Computed values

HSE06 run on ScIrRh6 (space group Fm-3m) (remark: doubtful: it includes the strain energy of another functional's geometry) finished: formation energy = -0.45 eV atom⁻¹
optB88-vdW run on A15 Mo3Sn (space group Pm-3n) finished: formation energy = 0.14 eV atom⁻¹
rev-vdW-DF2 run on NbTa2Mo (space group Fm-3m) finished: formation energy = -0.08 eV atom⁻¹
PBEsol run on Ta2WNbP4 (space group P-6m2) finished: formation energy = -0.92 eV atom⁻¹
HSE06 run on Y4HfZr3Sb4 (space group C2/m) finished: formation energy = -0.94 eV atom⁻¹
PBEsol run on BaGa3Cd (space group I4mm) finished: formation energy = -0.40 eV atom⁻¹
r2SCAN+rVV10 run on CuInGe2O6 (space group R3) finished: formation energy = -1.51 eV atom⁻¹
LDA run on YCu2Al3 (space group P6/mmm) finished: formation energy = -0.47 eV atom⁻¹